According to transition-state theory on HSE06-D3(BJ)//r2SCAN+rVV10, the reaction O-H* + Ru(cymene)(chd) → O-Ru(chd)(cymene·H)* (Ru(cymene)(chd) = (1,3-cyclohexadiene)(p-cymene)ruthenium) at a full inhibitor layer of acetic acid (bound by AcOH + OH* → C2H3O2* + H2O; 0.7 per nm²) on methylated amorphous SiO2 (a model of SiOCH), with 2.8 Si-CH3 and 1.4 OH per nm² (1.45 nm² cell, gas at 10 Pa) (remark: not checked against measurements; an unconfirmed saddle; one patch of a glass that a learned potential made; the slab may have a lower form; with estimated vibrations) has a log k (base 10, k in s⁻¹) for the surface reaction from the adsorbed state at 250 °C of -10.5. According to transition-state theory on optB88-vdW//r2SCAN+rVV10, the reaction N-H* + SiH(NMe2)3 → N-Si(NMe2)3* + H2 (SiH(NMe2)3 = tris(dimethylamino)silane) on amorphous Si3N4 with surface densities of 4.3 NH2 and 4.3 NH per nm² (10 Pa gas pressure, 1.16 nm² cell) (remark: r2SCAN+rVV10 missed its lab check on sticking probabilities; its edge-sharing tetrahedra may be unusually reactive; one patch of a glass that a learned potential made; the adsorbed and transition states count from slightly different forms of the surface; the slab has a lower form; with estimated vibrations) has a log k (base 10, k in s⁻¹) for the surface reaction from the adsorbed state at 250 °C of -5.8. According to transition-state theory on rev-vdW-DF2//r2SCAN+rVV10, the reaction Ru(EtCp)2 → C14H17Ru* + H* (by C-H scission, with the H going to the surface's O; Ru(EtCp)2 = bis(ethylcyclopentadienyl)ruthenium) on (0001) face of ruthenium with atomic oxygen adsorbed in one of every four hcp hollows (2×2 periodicity) (10 Pa gas pressure, 1.01 nm² cell) (remark: this method missed its lab check on sticking probabilities; a higher saddle may lie on the way; crowded by its periodic images; the saddle covers only part of the step; with estimated vibrations) has a log k (base 10, k in s⁻¹) for the surface reaction from the adsorbed state at 250 °C of 8.2. According to transition-state theory on ωB97M-V//r2SCAN+rVV10, the reaction O-H* + Ru(tmm)(CO)3 → O-Ru(CO)3(tmm·H)* (Ru(tmm)(CO)3 = tricarbonyl(trimethylenemethane)ruthenium) on amorphous Al2O3 surface bearing 7.2 OH groups per nm² (10 Pa gas pressure, 1.11 nm² cell) (remark: r2SCAN+rVV10 missed its lab check on sticking probabilities; a lower path may exist; one patch of a glass that a learned potential made; the slab has a lower form; with estimated vibrations) has a log k (base 10, k in s⁻¹) for the surface reaction from the adsorbed state at 250 °C of 1.1. At the transition-state theory on optB88-vdW//r2SCAN+rVV10 level, the reaction Mo(PhEt)2 → C16H19Mo* + H* (by C-H scission; Mo(PhEt)2 = bis(ethylbenzene)molybdenum) at a full inhibitor layer of butylphosphonic acid (bound by BuPO3H2 → PC4H10O3* + ½ H2; 5.4 per nm²) on bare W(110) surface (10 Pa gas pressure, 1.48 nm² cell) (remark: not checked against measurements; from a constrained structure, not a true saddle; with estimated vibrations) shows a log k (base 10, k in s⁻¹) for the surface reaction from the adsorbed state at 250 °C of -56.5. At the transition-state theory on rev-vdW-DF2//r2SCAN+rVV10 level, the reaction Ru(tmm)(CO)3 → Ru(tmm)(CO)2* + CO (Ru(tmm)(CO)3 = tricarbonyl(trimethylenemethane)ruthenium) at a full inhibitor layer of butanethiol (bound by BuSH + OH* → C4H9S* + H2O; 3.3 per nm²) on amorphous HfO2 surface bearing 6.7 OH groups per nm² (10 Pa gas pressure, 1.19 nm² cell) (remark: not checked against measurements; a structure isn't fully relaxed; from a constrained structure, not a true saddle; one patch of a glass that a learned potential made; with estimated vibrations) shows a log k (base 10, k in s⁻¹) for the surface reaction from the adsorbed state at 250 °C of -24.0.